Computed values

Compound	Symmetry	System	Functional	Result
ordered AlSe0.25S0.75	P1	on the lattice of Ga4SeS3	HSE06+D3(BJ)	computed Eg 1.91 eV
CdPtPd2	P4/mmm	-	HSE06 hybrid DFT	compression modulus 163 GPa